PBEsol on rescaled r²SCAN geometries gives (111) cleavage through a layer of substitutional Ag on Cu sites in Cu (space group Fm-3m, No. 225) (4.52 Ag atoms/nm² (1 per 4 primitive surface cells), charge-neutral supercell, cleaved between atomic layers 2.06 Å apart) (remark: not checked against measurements) a change in rigid work of separation per Ag atom relative to the pure crystal of -0.40 eV, a peak cohesive stress in unrelaxed cleavage, approximated by the stress at r2SCAN's peak-stress opening of 21.6 GPa and a relative change in maximum cleavage stress with respect to the pristine crystal, estimated at the separation where the r²SCAN traction peaks of -8.8 %. DFT (PBEsol) gives (0001) cleavage through a layer of substitutional Ag on Co sites in Co (space group P6_3/mmc, No. 194) (4.78 Ag atoms/nm² (1 per 4 primitive surface cells), charge-neutral supercell, cleaved between atomic layers 1.98 Å apart) (remark: not checked against measurements) a change in rigid work of separation per Ag atom relative to the pure crystal of -0.87 eV, a critical cleavage stress σc for rigid separation of 32.2 GPa and a relative shift of the maximum traction from the pure-crystal value of -11.3 %.